According to r2SCAN-D4//ωB97X-D3(BJ), the splitting of a free MoOFCl molecule into neutral MoOF and Cl fragments (remark: not checked against measurements) has a bond dissociation energy (BDE) at 0 K of 4.40 eV.
At the ωB97M-V//ωB97X-D3(BJ) level, the gas-phase dissociation Zn(NMe2)2 → Zn(NMe2) + NMe2 (remark: not checked against measurements) shows a bond dissociation energy (BDE) at 0 K of 2.97 eV.
According to B2GP-PLYP-D3(BJ)//ωB97X-D3(BJ), the splitting of a free WOBr$_4$ molecule into neutral WOBr$_3$ and Br fragments (remark: not checked against measurements) has a bond dissociation energy (BDE) at 0 K of 2.32 eV.
At the B2GP-PLYP-D3(BJ)//ωB97X-D3(BJ) level, the gas-phase dissociation ZrF4(SMe2) → ZrF4 + Me2S (remark: not checked against measurements) shows a bond dissociation energy (BDE) at 0 K of 0.81 eV.
At the PBE0-D3(BJ)//ωB97X-D3(BJ) level, the gas-phase dissociation Ni(CO)3(CNMe) → Ni(CO)2(CNMe) + CO (CNMe: methyl isocyanide) (remark: not checked against measurements) shows a bond dissociation energy (BDE) at 0 K of 1.12 eV.
According to r2SCAN-D4//ωB97X-D3(BJ), the splitting of a free SiClBr$_2$I molecule into neutral SiBr$_2$I and Cl fragments (remark: not checked against measurements) has a bond dissociation energy (BDE) at 0 K of 4.28 eV.
According to r2SCAN-D4//ωB97X-D3(BJ), the gas-phase dissociation InMe(OAc) → InMe + OAc (remark: not checked against measurements) has a bond dissociation energy (BDE) at 0 K of 2.80 eV.
According to B2GP-PLYP-D3(BJ)//ωB97X-D3(BJ), the gas-phase dissociation Si(OMe)(OEt) → Si(OMe) + OEt (remark: not checked against measurements; a structure keeps a stray imaginary mode) has a bond dissociation energy (BDE) at 0 K of 4.75 eV.